Calculated properties

α-cristobalite SiO2(101) with single silanols (one OH per surface Si) at 4.9 per nm², reaction O-Sb(NMe2)2* + H2O → O-Sb(NMe2)(OH)* + HNMe2 (co-reactant's ligand exchange; following O-H* + Sb(NMe2)3 → O-Sb(NMe2)2* + HNMe2; the grafted Sb is bonded to one O of the surface), 1.63 nm² cell; r2SCAN+rVV10 (remark: other bonds change too); zero-point vibrational energy (ZPVE) correction to the reaction energy between separated reactants and separated products: 0.06 eV
β-Si3N4(10-10) with a mixed termination of 4.5 NH2 nm⁻² and 4.5 NH nm⁻², etch step (*N)SiF3 + HF(g) + HF(g) → *NH + HF(g) + SiF4(g) (HF breaking the last Si-N back bond, with a second HF as the proton's relay; once the site has reacted with 2 HF; the site also has a dative bond to *NH2), 1.32 nm² cell; r2SCAN+rVV10; zero-point contribution to ΔE_rxn from separated reactants to separated products: 0.03 eV
bare NiO(100), etch step SF4(g) → F (on 1 Ni) + SF3 (on 2 Ni and 1 O), with the surface's Ni-O parted (SF4 breaking its S-F bond), 1.38 nm² cell; r2SCAN+rVV10 (remark: no Hubbard U); ΔZPE of reaction (separated reactants → product): 0.02 eV
Ge(110), with one H on each top Ge atom, etch step (*Ge)(*GeH)2GeI + I2(g) → (*Ge)(*GeH)GeI2 + *GeHI (I2 breaking the Ge-Ge chain bond), 1.36 nm² cell; r2SCAN+rVV10 (remark: a ligand bridges two atoms, which the equation doesn't show; other bonds change too); ΔZPE of reaction (separated reactants → product): 0.01 eV
AlOF in the amorphous phase, ligand transfer F* + AlH(CH3)2 → H* + AlF(CH3)2, which hands H to a top Al atom (originally bonded to 4 F and 2 O), 1.39 nm² cell; r2SCAN+rVV10 (remark: one site of one small amorphous model; the ligand ends on another atom; the starting site has a lower form); zero-point vibrational energy correction to the overall reaction energy, separated reactants to separated products: 0.04 eV
Ru(10-10) with its terrace covered by 1.1 Cl per nm², etch step *RuOCl + *Cl → RuOCl2(g) (the Ru is an adatom, and takes Cl from the terrace), 0.92 nm² cell; r2SCAN+rVV10 (remark: r2SCAN+rVV10's magnetism here may be an artefact; the open-shell product is less sure); ZPE correction to the reaction energy with products fully separated: -0.04 eV
bare hexagonal La2O3(0001), etch step HCl(g) → Cl (on 2 La) + H (on 1 O), with the surface's La-O formed (HCl splitting its H-Cl bond, starting over La and O), 1.20 nm² cell; r2SCAN+rVV10; ΔZPE of reaction, from isolated reactants to product: 0.12 eV
hydroxyl-terminated α-Al2O3(0001), 15.3 bridging OH per nm², reaction O-AlBr2* + H2O → O-AlBr(OH)* + HBr (co-reactant's ligand exchange; following O-H* + AlBr3 → O-AlBr2* + HBr; the grafted Al is bonded to one O and two OH of the surface), 1.37 nm² cell; r2SCAN+rVV10 (remark: other bonds change too); zero-point vibrational energy (ZPVE) correction to the reaction energy between separated reactants and separated products: -0.04 eV
otherwise clean Si0.5Ge0.5(001)(2×1), reaction Cl* + H* → HCl(g) (recombinative desorption) at the two atoms of one dimer (Si-Cl and Si-H), 2.46 nm² cell; r2SCAN+rVV10 (remark: one random arrangement of the alloy); change in the reaction energy on including ZPE, with the products fully separated: -0.08 eV
bare Ta(110) surface, reaction Cl* + AlMe2* → AlMe2Cl (ligand's removal by a reducing agent's fragment; following AlMe2Cl → AlMe2* + Cl*; the grafted Al is bonded to four Ta of the surface), 1.23 nm² cell; r2SCAN+rVV10 (remark: the starting surface has a lower form); change in the reaction energy on including ZPE, with the products fully separated: -0.01 eV
otherwise bare GaAs(110), reaction C(CH3)3* → H* + CH2C(CH3)2(g) (β-hydride elimination; the group's β H atom goes to the Ga atom that bore the alkyl) at two bonded surface atoms (Ga-C(CH3)3 and bare As), 1.35 nm² cell; r2SCAN+rVV10 (remark: the surface rearranged as it relaxed); change in the reaction energy on including ZPE, with the products fully separated: -0.18 eV
glassy Ta2O5, reaction Ta-O + HBr → Ta-Br + H-O of one molecule with one Ta-O bond, at one 1.9 Å bond picked for a low transition state and for a low product, with the attacked Ta bonded to 5 O, and the leaving O to 2 Ta at an angle of 147° to the bond; r2SCAN+rVV10 (remark: a learned potential made the glass; other bonds change too; the attacked bond doesn't fully break); zero-point energy correction to the reaction energy (relative to the free gas and the empty glass): 0.16 eV
otherwise H-terminated Ge(110), reaction Cl* + H* → HCl(g) (recombinative desorption) at two top atoms that face each other across a trough (Ge-Cl and Sn-H), 1.36 nm² cell; r2SCAN+rVV10; change in the reaction energy on including ZPE, with the products fully separated: -0.04 eV
otherwise clean GaN(10-10), reaction SiH4(g) + NH2* → NH(SiH3)* + H2(g) (exchange with a surface group; the molecule's Si atom gives one of its own H atoms to the leaving group, and takes the surface's) at a surface Ga atom, a neighbouring N bears H, 1.32 nm² cell; r2SCAN+rVV10 (remark: other bonds change too; the reference surface relaxed to a lower form; the surface rearranged as it relaxed); zero-point vibrational energy (ZPVE) correction to the reaction energy between separated reactants and separated products: -0.16 eV
Si(110) surface with each topmost Si atom bonded to one H atom, etch step (*Si)(*SiH)SiI2 + I2(g) → (*Si)SiI3 + *SiHI (I2 breaking the Si-Si chain bond; once the site has reacted with 1 HI), 1.25 nm² cell; r2SCAN+rVV10 (remark: other bonds change too); ΔZPE of reaction, from isolated reactants to product: 0.03 eV